First-principles data

Formula & Symmetry & Functional & Result \\
\hline
MoNi$_2$Pd & No. 123 & r²SCAN & electronic DOS at the Fermi energy 0.94 per eV per atom \\
CaTcCl$_6$ & No. 12 & r²SCAN+rVV10 & highest spin moment in any atom-centred sphere 2.05 μB \\
Fe$_3$Sn$_2$Ge & No. 191 & r²SCAN & principal EFG component V$_{zz}$ at the Fe site -5.93 ×10²¹ V/m²; electric field gradient asymmetry η at the iron nucleus 0.56; principal EFG component V$_{zz}$ at the Sn site -19.5 ×10²¹ V/m²; electric field gradient asymmetry η at the tin nucleus 0.00; principal EFG component V$_{zz}$ at the Ge site 24.9 ×10²¹ V/m²; electric field gradient asymmetry η at the germanium nucleus 0.00 \\
Ti2V2Pd & I4/mmm & r²SCAN & number of electrons in occupied 3d states per Ti atom 2.9; DOS-weighted average of E − E$_F$ over occupied Ti 3d states -1.61 eV; number of electrons in occupied 3d states per V atom 4.0; DOS-weighted average of E − E$_F$ over occupied V 3d states -1.27 eV; number of electrons in occupied 4d states per Pd atom 9.2; DOS-weighted average of E − E$_F$ over occupied Pd 4d states -4.12 eV \\